First-principles data

Task: estimate the PET-OMat-S (machine-learned potential) result for Ge2 Pd6 Sb1 in P-62m.
Answer: K0 138 GPa

Q: What does PET-MAD-S 1.6 (machine-learned potential) give for ordered Ba0.8Sr0.2Au in P4/mmm?
A: The K0 is 42 GPa.

Q: What does MACE-MPA-0 (machine-learned potential) give for S1 Sc1 Se1 in P21?
A: The K0 is 52 GPa.

Task: estimate the DFT-r2SCAN result for Ti12C3ON2 in Cmm2.
Answer: K0 202 GPa

Task: estimate the DFT-HSE06 result for Cs4 Mg2 Si1 Sn1 in Amm2.
Answer: K0 12 GPa

Task: estimate the DFT-PBEsol result for ordered AlP0.2Sb0.8 in I-4.
Answer: K0 59 GPa

Task: estimate the SevenNet-0 (machine-learned potential) result for Au1 Nb5 in P-1 (remark: doubtful: it relaxed to a cell whose proportions differ from the given one's by over 8%).
Answer: K0 173 GPa

Q: What does DFT-PBEsol give for Zr4TeSe3 in Pmm2?
A: The K0 is 122 GPa.

Q: What does DFT-r2SCAN give for Al3 Ba2 Pt2 in C2/m?
A: The K0 is 69 GPa.

Task: estimate the PET-OMAD-S (machine-learned potential) result for Ba1 Li2 P2 in Fmmm.
Answer: K0 42 GPa

Task: estimate the PET-MAD-S 1.6 (machine-learned potential) result for Ir4InSe8 in F-43m.
Answer: K0 57 GPa

Task: estimate the PET-OMat-S (machine-learned potential) result for Ag1 Au2 Co1 In1 in P3m1.
Answer: K0 90 GPa

Task: estimate the PET-OMat-S (machine-learned potential) result for Hf2 Pt1 Re1 in Cmmm.
Answer: K0 189 GPa

Q: What does rVV10 give for Al8 Hf1 Mn4 Sc1 in P4/mmm?
A: The K0 is 116 GPa.

Task: estimate the PET-OMat-S (machine-learned potential) result for TaCrFe2Ir12 in Pmm2 (remark: not the ground state).
Answer: K0 262 GPa

Q: What does SevenNet-l3i5 (machine-learned potential) give for Ac1 La1 Se3 Te1 Tl2 in Pm?
A: The K0 is 26 GPa.